amorphous In-Ga-Zn-O (In:Ga:Zn = 2:1:1), O atom (bonded to 3 In and 1 Zn; 3.08 Å from the defect) at an O vacancy (charge 0; the missing O was bonded to 3 In and 1 Zn; nearest metals Zn at 1.7 Å, In at 1.8 Å, In at 2.2 Å, In at 2.6 Å and Zn at 3.5 Å)
functional: HSE06 on r2SCAN geometries
remark: such values missed their lab check; a learned potential made the glass
electric quadrupole coupling constant C_Q of the O-17 nucleus: 1.69 MHz

silicon, interstitial C next to a substitutional B dopant (C_i–B_Si), charge 0, C2v symmetry, local vibrational mode: the 2nd highest of 4
functional: PBEsol at r2SCAN's lattice
harmonic wavenumber for a supercell of 64 lattice sites with single-k-point sampling: 807 cm-1

cleavage by aqueous H3PO4 of the Ti–N bond in a Ti(OH)3-NH2 cluster modeling the oxidized surface of titanium nitride, 3 additional explicit water molecules, 1 M etchant, alternative to the lowest pathway found, incoming group binds to the metal first
functional: ωB97M-V/SMD//B3LYP-D4
remark: this method missed its lab check; the metal has fewer neighbors than in many solids, so may react far more easily than its film; the metal may hold too few waters; ωB97M-V's barriers on metals are below measured ones
activation free energy at 25 °C (largest rise from the reactants or any earlier minimum): 51.4 kJ/mol

the gas-phase dissociative electron attachment e⁻ + ZnMeBr → ZnMe + Br⁻
functional: CCSD(T)//ωB97X-D3(BJ)
remark: not checked against measurements
minimum energy thermochemically required for the reaction at 0 K: 0.93 eV

SiClCH3* dissociation to SiCH3* + Cl* on Si-terminated PtSi(011) (cell axes ordered b < a < c)
functional: harmonic transition-state theory on rev-vdW-DF2
remark: this method missed its lab check on barriers
log₁₀ of the forward rate constant kf (s⁻¹) at 200 °C: 9.2
log₁₀ of the forward rate constant kf (s⁻¹) at 300 °C: 9.8
log₁₀ of the forward rate constant kf (s⁻¹) at 400 °C: 10.2
log10 of the reverse rate coefficient in s⁻¹ per surface site at 300 °C, for unit coverages of the reacting species: 5.9

a-InGaZnO4 at a low density of 5.53 g/cm³, O atom (bonded to 2 Ga and 2 Zn at 1.84 to 2.47 Å), defect-free, melt-quenched sample 3
functional: r²SCAN
remark: such values missed their lab check; a learned potential made the glass
electric quadrupole coupling constant C_Q of the O-17 nucleus: -4.14 MHz
quadrupolar asymmetry: 0.87

reaction H2* → 2 H* on Ru(0001) precovered with 2.0 tmm per nm², 1.02 nm² cell, tmm: trimethylenemethane
functional: harmonic transition-state theory on r2SCAN+rVV10//rev-vdW-DF2
remark: the same calculation in rev-vdW-DF2 missed its lab check on clean surfaces' barriers
log10 of the reverse rate coefficient in s⁻¹ per surface site at 300 °C, for unit coverages of the reacting species: 6.2
log10 of the reactive uptake coefficient at 300 °C, excluding site blocking by the layer: 0.0

an antiparallel bilayer of CdI2-type CaCl2 on InSe midway between AbbA BaC and AbbA CbA stacking, sites lettered from the bottom, anions in capitals, strained to a common lattice
functional: optB86b-vdW
remark: not checked against measurements
change in electrostatic potential from the bottom vacuum to the top vacuum: 92.9 mV

wurtzite CoO(0001) with 5.7 bridging OH per nm² (a model of cobalt's native oxide) versus amorphous SiO2 with 4.1 OH per nm², initial uptake of MoCl5 with no inhibitor, p_precursor = 10 Pa
functional: transition-state theory on r2SCAN+rVV10 (no better than guessing on published processes)
remark: this method missed its lab check on sticking probabilities; first steps on ideal surfaces, not a film's selectivity; one patch of a glass that a learned potential made; the slab has a lower form; this approach missed its lab check on selectivity; uptake on SiO2 may be too low; uptake on oxidised Co may be too high
log10(rate on oxidised Co / rate on SiO2) at 250 °C: 1.0
log10(rate on oxidised Co / rate on SiO2) at 400 °C: 1.8
log10(rate on oxidised Co / rate on SiO2) at 550 °C: 2.2

non-crystalline Al2O3, over 5 realizations of a 110-atom cell
functional: r2SCAN on r2SCAN+rVV10 geometries
remark: a learned potential made the glass
theoretical median zone-center bandgap with tail states included: 4.39 eV

methylated a-SiO2 (SiOCH model) with 2.8 Si-CH3 and 1.4 OH per nm², RuO4 adsorbed on a full inhibitor layer of acetic acid (bound by AcOH + OH* → C2H3O2* + H2O; 0.7 per nm²), 1.45 nm² of surface per supercell
functional: HSE06-D3(BJ)//r2SCAN+rVV10
remark: not checked against measurements; one patch of a glass that a learned potential made; the slab may have a lower form
molecular E_ads, negative for exothermic adsorption: -0.67 eV

o-hafnia [Pca21, orthorhombic], interstitial Zr diffusion, path: the lowest for long-range travel along one line, charge +4
functional: r²SCAN
remark: depends on the cell's size; a rival form or path lies close; not checked against measurements
lowest principal value of the migration dipole tensor, P_saddle − ⟨P_ground⟩ with the ground state averaged over its orientations (positive when it dilates the lattice): -16.3 eV
middle principal value of the elastic dipole difference between the transition state and the orientational average of the ground state, positive for expansion: -6.3 eV
highest principal value of the activation elastic dipole tensor (saddle point minus orientation-averaged ground state, positive for expansion): 6.2 eV

the reaction C2H6* → C2H5* + H* on Rh(111)
functional: RPBE//rev-vdW-DF2
ETS relative to the gas-phase reactant: 1.07 eV

amorphous In-Ga-Zn-O (In:Ga:Zn = 1:2:1), O atom (bonded to 3 Ga; 3.13 Å from the defect) at interstitial H (charge -1; as H on metal; nearest metals Zn at 1.8 Å, In at 1.9 Å, Zn at 2.8 Å, Ga at 3.0 Å and Zn at 3.2 Å)
functional: r²SCAN
remark: such values missed their lab check; a learned potential made the glass; usually not the lowest form at this charge; includes a lasting rearrangement of the glass
electric quadrupole coupling constant C_Q of the O-17 nucleus: 4.71 MHz
quadrupolar asymmetry: 0.43

wurtzite ZnO [P63mc], Li on Zn's site next to Si on Zn's site, charge +1, atom: Si with 4 O at 1.64 to 1.67 Å, part of the defect
functional: r²SCAN
ground-state q_Bader(Si): 3.19 e

NiBe [Pm-3m], r2SCAN structure
functional: LAK + Boltzmann transport with a constant relaxation time
remark: the same calculation in r2SCAN missed its lab check on Hall coefficients for a constant mean free path; the lattice has imaginary phonons at 295 K in one or more functionals; the mean Hall coefficient's sign depends on the scattering that is assumed
ordinary RH at 295 K (low-field limit, negative if electron-like): 0.808 ×10⁻¹⁰ m³/C